Simulation summary

Within DFT-PBEsol, MgY2Ag [Fm-3m] (remark: without LO-TO splitting) is found to have a highest optical phonon frequency at Γ of 232 cm⁻¹.

AuInSb2 [Pmm2] was studied in hybrid DFT (HSE06) (remark: doubtful: it relaxed to a cell whose proportions differ from the given one's by over 8%; without LO-TO splitting), where its highest optical phonon frequency at Γ equals 102 cm⁻¹.

LuTaS4 [C2/c] was studied in DFT-PBEsol (remark: without LO-TO splitting), where its highest optical phonon frequency at Γ equals 434 cm⁻¹.

Within DFT-PBEsol, BaLaAgS3 [Cmcm] (+1.5% uniaxial strain along [001]) (remark: without LO-TO splitting) is found to have a highest optical phonon frequency at Γ of 267 cm⁻¹.

Within DFT-PBEsol, SrCuSeF [P4/nmm] (in the SrCuSF lattice) (remark: without LO-TO splitting) is found to have a highest optical phonon frequency at Γ of 340 cm⁻¹.

Mo6RuAlC4 [P-6m2] was studied in DFT-PBEsol (remark: without LO-TO splitting), where its highest optical phonon frequency at Γ equals 688 cm⁻¹.

Within MACE-MPA-0 (machine-learned potential), NaBiTi2O6 (bismuth sodium titanate) [Imm2] (remark: without LO-TO splitting) is found to have a highest optical phonon frequency at Γ of 790 cm⁻¹.

Within BEEF-vdW, full-Heusler TiFe2Ge [Fm-3m] (remark: without LO-TO splitting) is found to have a highest optical phonon frequency at Γ of 290 cm⁻¹.

Within DFT (LDA), Ta2WNi [P4/mmm] (remark: without LO-TO splitting) is found to have a highest optical phonon frequency at Γ of 203 cm⁻¹.

Sn3SiGe4 [Amm2] ((100) plane strained biaxially by +0.5%) was studied in GFN1-xTB (tight binding) (remark: without LO-TO splitting), where its highest optical phonon frequency at Γ equals 356 cm⁻¹.

Within DFT (r2SCAN), Lu6P3TeSe2 [C2/m] (remark: without LO-TO splitting) is found to have a highest optical phonon frequency at Γ of 344 cm⁻¹.

MgCd2ZnO4 [R3m] (+1.8% shear strain between [0001] and [11-20]) was studied in DFT (r2SCAN) (remark: without LO-TO splitting), where its highest optical phonon frequency at Γ equals 612 cm⁻¹.

Ca2Cu4Te3Se [Cm] was studied in DFT-PBEsol (remark: without LO-TO splitting), where its highest optical phonon frequency at Γ equals 205 cm⁻¹.

Within DFT-PBEsol, NbRh3 [Pm-3m] ((110) plane strained biaxially by +3%) (remark: without LO-TO splitting) is found to have a highest optical phonon frequency at Γ of 232 cm⁻¹.

Au2Ni2AsP [P4mm] was studied in DFT-PBEsol (remark: without LO-TO splitting), where its highest optical phonon frequency at Γ equals 296 cm⁻¹.

In experiments on unstrained MoO3 (α, orthorhombic, Pnma), the highest zone-centre phonon is 995 cm⁻¹ (powder, Raman-active modes only, Raman scattering). β′-MoO3 [P21/c] (+2.25% shear strain between [010] and [001]) was studied in DFT (r2SCAN) (remark: without LO-TO splitting), where its highest optical phonon frequency at Γ equals 1028 cm⁻¹.

CuZn2WAs4 [I-42m] was studied in DFT (r2SCAN) (remark: without LO-TO splitting), where its highest optical phonon frequency at Γ equals 267 cm⁻¹.

Ru2CuAl3 [P3m1] was studied in DFT-PBEsol (remark: without LO-TO splitting), where its highest optical phonon frequency at Γ equals 368 cm⁻¹.

PtInF6 [C2/m] was studied in optB88-vdW (remark: without LO-TO splitting), where its highest optical phonon frequency at Γ equals 498 cm⁻¹.

Within DFT (LDA), Sn2Ge5C [Cmm2] ((100) plane strained biaxially by +1.6%) (remark: without LO-TO splitting) is found to have a highest optical phonon frequency at Γ of 477 cm⁻¹.

L12 Ni3Co [Pm-3m] was studied in DFT-PBEsol (remark: without LO-TO splitting), where its highest optical phonon frequency at Γ equals 290 cm⁻¹.

Within PET-OMat-S (machine-learned potential), KCoSe2 [R3m] (remark: without LO-TO splitting) is found to have a highest optical phonon frequency at Γ of 254 cm⁻¹.

YHf2N3 [P-3m1] (uniaxially strained by -1% along [0001]) was studied in hybrid DFT (HSE06) (remark: without LO-TO splitting), where its highest optical phonon frequency at Γ equals 537 cm⁻¹.

MgAgTe2 [Amm2] was studied in DFT-PBEsol (remark: without LO-TO splitting), where its highest optical phonon frequency at Γ equals 222 cm⁻¹.